Calculated properties

According to HSE06 on r²SCAN geometries, an O atom (bonded to 2 In, 1 Ga and 1 Zn; 3.51 Å from the defect) at an O vacancy (charge 0; the missing O was bonded to 2 In and 1 Ga; nearest metals Ga at 1.9 Å, In at 1.9 Å, In at 2.4 Å, Zn at 3.3 Å and Zn at 3.4 Å) in underdense amorphous InGaZnO4 of density 4.75 g/cm³ (remark: such values missed their lab check; a learned potential made the glass; the structure isn't a minimum in HSE06; the sign means little, as η is near 1) has a C_Q(¹⁷O) of -3.47 MHz.